Computed values

Calculations on rhombohedral Sn2Rh3Zr2 (R3m) with DFT (r2SCAN) yield a net spin moment (with spin-orbit coupling) of 0.99 μB per formula unit.